First-principles data

PBE+D3(BJ) run on WMoSSe3 [P3m1, trigonal], bismuth replacing sulfur, 1 out of 4 finished: lattice constant a = 3.264 Å, lattice constant c = 12.88 Å, mean distance from the doped site to its 3 nearest neighbours = 2.842 Å, change in volume per atom = 3.436 %
PBE run on Li-Bi compound Li3Bi [P63/mmc, hexagonal], (0001) facet, film 17.0 angstroms in thickness finished: ionization energy = 3.03 eV; vs experiment: Li3Bi (Fm-3m): ionisation energy = 3.6 eV (photoemissive threshold)
r2SCAN run on MgCuAl2 [Cmcm], (001) surface, 7.0 Å film finished: surface energy = 1.56 J/m2
PBEsol run on zircon-type YVO4, neutral vacancy on the yttrium sublattice, cell size N_atoms = 36 finished: net spin moment of the cell = 3 μB, largest spin moment on one atom = 0.277 μB
SCAN run on Heusler FeCo2Ge [Fm-3m, cubic] finished: largest spin moment on one atom = 3.079 μB
PET-OMat-S (machine-learned potential) run on SiGe5 [P21, monoclinic] finished: formation energy = 0.16 eV/atom
PET-OMAD-S (machine-learned potential) run on TaP [P-6m2] finished: formation energy = -1.02 eV/atom
LDA run on alpha-cristobalite SiO2 [P41212], (001) surface, 8.8 Å film finished: ionization energy = 8.34 eV; vs experiment: SiO2 (amorphous): ionisation energy = 9.4 eV